{"compound": "TiW₂CN₂", "space_group": "P6̄m2, hexagonal", "method": "LDA", "average DOS within approximately ±0.2 eV of the Fermi level [states/eV per atom]": 0.254}
{"compound": "rutile WO₂", "space_group": "P4₂/mnm, tetragonal", "method": "PBEsol", "average DOS within approximately ±0.2 eV of the Fermi level [states/eV per atom]": 0.243, "modulus of rigidity (Hill average) [GPa]": 158.2, "Hill-averaged Young's modulus [GPa]": 406.2, "elastic modulus C11 [GPa]": 457.0, "elastic modulus C12 [GPa]": 346.9, "elastic modulus C13 [GPa]": 169.3}